r2SCAN+U run on strontium cobalt oxide SrCo2O4 [Pmmn] finished: valence-band separation Ev1 − Ev2 = 0.00 eV